DFT results

compound & space group & functional & remark & magnetic moment per atom [μ_B/atom] \\
\hline
Cu1 Mg4 O5 & No. 139 & r2SCAN & the magnetic order is undecided & 0.10 \\